First-principles data

crystal & system & method & remark & closest O···Ni contact, O of the molecule to Ni of the surface [Å] & closest Mo···Si contact, Mo of the molecule to Si of the surface [Å] & closest O···Si contact, O of the molecule to Si of the surface [Å] & Δz of the precursor's Mo from the undisturbed layer's top heavy atom, positive above it [Å] & total Bader charge of the adsorbed molecule [e] \\
\hline
clean (010) surface of orthorhombic NiSi (Pnma, b < a and b < c) & MoO2Cl2 adsorbed on a full inhibitor layer of aniline (bound by aniline → C6H6N* + H*; 2.7 per nm²), 1.13 nm² periodic slab model & r²SCAN+rVV10 & the slab has a lower form & 1.94 & 2.58 & 1.64 & -2.4 & -1.80 \\